| crystal | system | functional | remark | estimated outward kinetic energy of the ejected HfOS after a recoil of 17.93 eV [eV] | estimated outward kinetic energy of the ejected HfOS after a recoil of 22.07 eV [eV] | estimated outward kinetic energy of the ejected HfOS after a recoil of 33.16 eV [eV] |
|---|---|---|---|---|---|---|
| initially bare monoclinic HfO2(-111), then modified (O replaced by S: 0.8 per nm²) | recoil ejection of Hf from the surface, kick along the outward normal to the Hf atom, which has 5 Hf-O and 1 Hf-S bonds to the surface and lies 1.13 Å below the highest atom, 1.31 nm² cell at 0 K | r²SCAN molecular dynamics | not checked against measurements | 0.49 | 3.55 | 11.72 |